Simulation summary

Task: estimate the revPBE0 result for BaScAuTe3 [Cmcm] (-0.8% biaxial strain in the (001) plane).
Answer: calculated E$_{gap}$ 1.56 eV